Formula  Functional  Remark  Result
RuO* + * → Ru* + O* on Ru(0001), with * a surface site  harmonic transition-state theory on optB88-vdW//rev-vdW-DF2  the same calculation in rev-vdW-DF2 missed its lab check on barriers  log10 k_fwd (s⁻¹) at 200 °C 8.8; log10 k_fwd (s⁻¹) at 300 °C 9.4; log10 k_fwd (s⁻¹) at 400 °C 9.8; lg(k_rev/s⁻¹) at 300 °C, site-normalised, unit coverages 5.7
H abstraction from AlH(N(CH3)2)* by the Mo(110) surface giving Al(N(CH3)2)* + H*  harmonic transition-state theory on rev-vdW-DF2  this method missed its lab check on barriers; a bond is so stretched that an adsorbate may be little more than its pieces  log10 k_fwd (s⁻¹) at 200 °C 12.9; log10 k_fwd (s⁻¹) at 300 °C 12.9; log10 k_fwd (s⁻¹) at 400 °C 12.9